Simulation summary

At the r2SCAN+D4 level, Al$_2$La$_2$Se (R-3m, #166) (remark: doubtful: it includes the strain energy of another functional's geometry) shows an energy of formation of -1.2 eV per atom.